DFT results

| compound | system | method | remark | adsorption energy before reaction (negative if bound) [eV] | reaction energy (from the separated reactants to the separated products) [eV] | reaction energy (from the separated reactants to the adsorbed products, before desorption) [eV] | desorption energy of the gaseous product [eV] |
|---|---|---|---|---|---|---|---|
| α-quartz SiO₂(0001) surface with 9.7 geminal OH groups per nm² | etch step (*O)SiCl3 + HCl(g) → *OH + SiCl4(g) (HCl breaking the last Si-O back bond; once the site has reacted with 1 HCl), simulation cell of 1.44 nm² | HSE06-D3(BJ)//r2SCAN+rVV10 | not checked against measurements | -0.35 | 0.06 | -0.51 | 0.57 |